Simulation summary

With DFT-r2SCAN, we obtain for PbGeO3 (space group R-3) an electron effective mass of 0.85 electron masses.
Calculations on BeSi2CN2 (space group Cm) with DFT-r2SCAN yield an electron effective mass of 0.36 electron masses.
With DFT-r2SCAN, we obtain for orthorhombic CuP3Si2 (space group Cmc21, No. 36) an electron effective mass of 0.41 electron masses.
Calculations on LiSrAs (space group Pnma) with r²SCAN+rVV10 yield an electron effective mass of 0.48 electron masses.
Calculations on Cu2Ga3Se4Br3 (space group Pm) with r²SCAN+D4 yield an electron effective mass of 0.24 electron masses.
Calculations on monoclinic AgAuCl2 (space group C2/m, No. 12) with DFT-r2SCAN yield an electron effective mass of 0.50 electron masses.
With HSE06 with spin-orbit coupling where it matters, we obtain for SrMg5Sb4 (space group P-3m1) (carriers: electrons) an electron effective mass of 0.31 electron masses.
Calculations on trigonal Br6CdZr (space group P-31c, No. 163) with r²SCAN+D4 yield an electron effective mass of 2.33 electron masses.